Ag₂HgGeSeS₃ [Cm, monoclinic]; DFT (r2SCAN); highest phonon frequency ω_max: 384 cm-1; zone-center wavenumber νLO of the highest longitudinal mode: 384 cm-1; ⟨ωph⟩: 159 cm-1; Debye temperature from the mean lattice vibrational frequency: 305 K; maximum phonon gap: 68 cm-1; zero-point vibrational energy: 29.5 meV atom⁻¹
Sr2CrMoO6 [C2/m]; r2SCAN+U; highest phonon frequency ω_max: 825 cm-1; ⟨ωph⟩: 331 cm-1; Debye temperature from the mean lattice vibrational frequency: 635 K; maximum phonon gap: 74 cm-1; zero-point vibrational energy: 61.6 meV atom⁻¹; specific heat at constant volume at 298 K: 0.470 J/g·K
MgTiW(PO4)3 [Cc]; r2SCAN+U; highest phonon frequency ω_max: 1271 cm-1; zone-center wavenumber νLO of the highest longitudinal mode: 1271 cm-1; ⟨ωph⟩: 490 cm-1; Debye temperature from the mean lattice vibrational frequency: 939 K; maximum phonon gap: 162 cm-1; zero-point vibrational energy: 91.0 meV atom⁻¹
TiAs [P63/mmc]; DFT (r2SCAN); highest phonon frequency ω_max: 305 cm-1; ⟨ωph⟩: 205 cm-1; Debye temperature from the mean lattice vibrational frequency: 394 K; maximum phonon gap: 0 cm-1; zero-point vibrational energy: 38.2 meV atom⁻¹; specific heat at constant volume at 298 K: 0.372 J/g·K
Y3RhO6 [R-3]; DFT (r2SCAN); highest phonon frequency ω_max: 644 cm-1; zone-center wavenumber νLO of the highest longitudinal mode: 644 cm-1; ⟨ωph⟩: 335 cm-1; Debye temperature from the mean lattice vibrational frequency: 643 K; maximum phonon gap: 16 cm-1; zero-point vibrational energy: 62.3 meV atom⁻¹
hafnium nickel silicide (HfNi₂Si₂) [I4/mmm, tetragonal]; DFT (r2SCAN); highest phonon frequency ω_max: 514 cm-1; ⟨ωph⟩: 249 cm-1; Debye temperature from the mean lattice vibrational frequency: 478 K; maximum phonon gap: 104 cm-1; zero-point vibrational energy: 46.3 meV atom⁻¹; specific heat at constant volume at 298 K: 0.308 J/g·K
La₆CrGe₂S₁₄ [P1, triclinic]; DFT (r2SCAN); highest phonon frequency ω_max: 433 cm-1; zone-center wavenumber νLO of the highest longitudinal mode: 433 cm-1; ⟨ωph⟩: 193 cm-1; Debye temperature from the mean lattice vibrational frequency: 370 K; maximum phonon gap: 52 cm-1; zero-point vibrational energy: 35.8 meV atom⁻¹
chromium manganese arsenide (CrMnAs) [P4/nmm, tetragonal]; DFT (r2SCAN) (remark: may be too low, without LO-TO splitting); highest phonon frequency ω_max: 271 cm-1
hafnium titanium sulfide (HfTi₂S₆) [P3̄1m, trigonal]; r2SCAN+rVV10; highest phonon frequency ω_max: 382 cm-1; zone-center wavenumber νLO of the highest longitudinal mode: 377 cm-1; ⟨ωph⟩: 227 cm-1; Debye temperature from the mean lattice vibrational frequency: 436 K; maximum phonon gap: 0 cm-1; zero-point vibrational energy: 42.2 meV atom⁻¹
SrAl2S4 [Fddd]; DFT (r2SCAN); highest phonon frequency ω_max: 530 cm-1; ⟨ωph⟩: 252 cm-1; Debye temperature from the mean lattice vibrational frequency: 483 K; maximum phonon gap: 36 cm-1; zero-point vibrational energy: 46.8 meV atom⁻¹; specific heat at constant volume at 298 K: 0.559 J/g·K
orthorhombic cesium calcium iodide [Pnma, orthorhombic]; r2SCAN+rVV10; highest phonon frequency ω_max: 204 cm-1; zone-center wavenumber νLO of the highest longitudinal mode: 204 cm-1; ⟨ωph⟩: 79 cm-1; Debye temperature from the mean lattice vibrational frequency: 151 K; maximum phonon gap: 48 cm-1; zero-point vibrational energy: 14.7 meV atom⁻¹
Na2PdH4 [I4/mmm]; DFT (r2SCAN); highest phonon frequency ω_max: 1918 cm-1; ⟨ωph⟩: 655 cm-1; Debye temperature from the mean lattice vibrational frequency: 1257 K; maximum phonon gap: 671 cm-1; zero-point vibrational energy: 121.9 meV atom⁻¹; specific heat at constant volume at 298 K: 0.652 J/g·K
ZnAl2Se4 [I-4]; DFT (r2SCAN); highest phonon frequency ω_max: 399 cm-1; zone-center wavenumber νLO of the highest longitudinal mode: 399 cm-1; ⟨ωph⟩: 196 cm-1; Debye temperature from the mean lattice vibrational frequency: 377 K; maximum phonon gap: 97 cm-1; zero-point vibrational energy: 36.5 meV atom⁻¹
mercury cadmium sulfide (Hg₄CdS₅) [P3m1, trigonal]; r2SCAN+rVV10 (remark: may be too low, without LO-TO splitting); highest phonon frequency ω_max: 295 cm-1
neodymium molybdenum oxide (Nd₂Mo₂O₇) [I4₁/a, tetragonal]; r2SCAN+U; highest phonon frequency ω_max: 708 cm-1; ⟨ωph⟩: 330 cm-1; Debye temperature from the mean lattice vibrational frequency: 633 K; maximum phonon gap: 59 cm-1; zero-point vibrational energy: 61.3 meV atom⁻¹; specific heat at constant volume at 298 K: 0.366 J/g·K
GaNb3(PO4)6 [R3]; DFT (r2SCAN); highest phonon frequency ω_max: 1307 cm-1; zone-center wavenumber νLO of the highest longitudinal mode: 1307 cm-1; ⟨ωph⟩: 507 cm-1; Debye temperature from the mean lattice vibrational frequency: 972 K; maximum phonon gap: 243 cm-1; zero-point vibrational energy: 94.2 meV atom⁻¹
TiRu3O8 [Immm]; DFT (r2SCAN) (remark: may be too low, without LO-TO splitting); highest phonon frequency ω_max: 736 cm-1
La4Si2O7S3 [I41/amd]; DFT (r2SCAN); highest phonon frequency ω_max: 1020 cm-1; zone-center wavenumber νLO of the highest longitudinal mode: 1020 cm-1; ⟨ωph⟩: 348 cm-1; Debye temperature from the mean lattice vibrational frequency: 667 K; maximum phonon gap: 153 cm-1; zero-point vibrational energy: 64.7 meV atom⁻¹
CuGaTe₂ (copper gallium telluride) [R3m, rhombohedral]; r2SCAN+rVV10 (remark: may be too low, without LO-TO splitting); highest phonon frequency ω_max: 244 cm-1
double perovskite LiBa₂ReO₆ [Fm3̄m, cubic]; DFT (r2SCAN); highest phonon frequency ω_max: 812 cm-1; ⟨ωph⟩: 316 cm-1; Debye temperature from the mean lattice vibrational frequency: 606 K; maximum phonon gap: 87 cm-1; zero-point vibrational energy: 58.7 meV atom⁻¹; specific heat at constant volume at 298 K: 0.353 J/g·K
scheelite-type yttrium orthovanadate; DFT (r2SCAN); highest phonon frequency ω_max: 920 cm-1; zone-center wavenumber νLO of the highest longitudinal mode: 920 cm-1; ⟨ωph⟩: 391 cm-1; Debye temperature from the mean lattice vibrational frequency: 750 K; maximum phonon gap: 225 cm-1; zero-point vibrational energy: 72.7 meV atom⁻¹
silver platinum oxide (AgPtO₂) [P2/m, monoclinic]; DFT (r2SCAN); highest phonon frequency ω_max: 665 cm-1; zone-center wavenumber νLO of the highest longitudinal mode: 665 cm-1; ⟨ωph⟩: 318 cm-1; Debye temperature from the mean lattice vibrational frequency: 611 K; maximum phonon gap: 0 cm-1; zero-point vibrational energy: 59.2 meV atom⁻¹
β-chromium oxyhydroxide [Pmn2₁, orthorhombic]; r2SCAN+U; highest phonon frequency ω_max: 2682 cm-1; zone-center wavenumber νLO of the highest longitudinal mode: 2682 cm-1; ⟨ωph⟩: 727 cm-1; Debye temperature from the mean lattice vibrational frequency: 1394 K; maximum phonon gap: 1053 cm-1; zero-point vibrational energy: 135.2 meV atom⁻¹
Al₂(SeO₄)₃ (aluminum selenate) [R3̄, rhombohedral]; DFT (r2SCAN); highest phonon frequency ω_max: 1046 cm-1; zone-center wavenumber νLO of the highest longitudinal mode: 1046 cm-1; ⟨ωph⟩: 450 cm-1; Debye temperature from the mean lattice vibrational frequency: 864 K; maximum phonon gap: 295 cm-1; zero-point vibrational energy: 83.7 meV atom⁻¹
SrGa2S4 [I422]; DFT (r2SCAN); highest phonon frequency ω_max: 402 cm-1; ⟨ωph⟩: 207 cm-1; Debye temperature from the mean lattice vibrational frequency: 396 K; maximum phonon gap: 61 cm-1; zero-point vibrational energy: 38.4 meV atom⁻¹; specific heat at constant volume at 298 K: 0.444 J/g·K
WMoSe₂S₂ [P3m1, trigonal]; r2SCAN+rVV10; highest phonon frequency ω_max: 462 cm-1; zone-center wavenumber νLO of the highest longitudinal mode: 462 cm-1; ⟨ωph⟩: 242 cm-1; Debye temperature from the mean lattice vibrational frequency: 465 K; maximum phonon gap: 0 cm-1; zero-point vibrational energy: 45.0 meV atom⁻¹
FeOF (iron oxyfluoride) [Pnma, orthorhombic]; r2SCAN+U; highest phonon frequency ω_max: 765 cm-1; ⟨ωph⟩: 338 cm-1; Debye temperature from the mean lattice vibrational frequency: 649 K; maximum phonon gap: 0 cm-1; zero-point vibrational energy: 62.9 meV atom⁻¹; specific heat at constant volume at 298 K: 0.650 J/g·K
copper cobalt chromium oxide (Cu₂CoCrO₄) [P3̄m1, trigonal]; r2SCAN+U; highest phonon frequency ω_max: 768 cm-1; ⟨ωph⟩: 395 cm-1; Debye temperature from the mean lattice vibrational frequency: 759 K; maximum phonon gap: 19 cm-1; zero-point vibrational energy: 73.5 meV atom⁻¹; specific heat at constant volume at 298 K: 0.478 J/g·K
K2C2O4 [Pbam]; DFT (r2SCAN); highest phonon frequency ω_max: 1724 cm-1; zone-center wavenumber νLO of the highest longitudinal mode: 1724 cm-1; ⟨ωph⟩: 503 cm-1; Debye temperature from the mean lattice vibrational frequency: 964 K; maximum phonon gap: 438 cm-1; zero-point vibrational energy: 93.5 meV atom⁻¹
clinopyroxene ZnSiO3 [C2/c]; DFT (r2SCAN); highest phonon frequency ω_max: 1125 cm-1; zone-center wavenumber νLO of the highest longitudinal mode: 1125 cm-1; ⟨ωph⟩: 461 cm-1; Debye temperature from the mean lattice vibrational frequency: 885 K; maximum phonon gap: 50 cm-1; zero-point vibrational energy: 85.8 meV atom⁻¹
sulvanite Cu₃NbTe₄; r2SCAN+rVV10; highest phonon frequency ω_max: 269 cm-1; zone-center wavenumber νLO of the highest longitudinal mode: 266 cm-1; ⟨ωph⟩: 139 cm-1; Debye temperature from the mean lattice vibrational frequency: 266 K; maximum phonon gap: 70 cm-1; zero-point vibrational energy: 25.8 meV atom⁻¹
CuMo2SbO8 [C2/c]; DFT (r2SCAN); highest phonon frequency ω_max: 881 cm-1; ⟨ωph⟩: 354 cm-1; Debye temperature from the mean lattice vibrational frequency: 680 K; maximum phonon gap: 7 cm-1; zero-point vibrational energy: 65.9 meV atom⁻¹; specific heat at constant volume at 298 K: 0.454 J/g·K